Computed values

Crystal & Symmetry & Method & Remark & Excess enthalpy over a mechanical mixture of Pm-3m PtAg3 and Pm-3m PtAu3 [meV per atom] \\
\hline
Pt2Ag3Au3 & Fmmm & HSE06 hybrid DFT & doubtful: the cell and its end members may not have kept one structure & -35.74 \\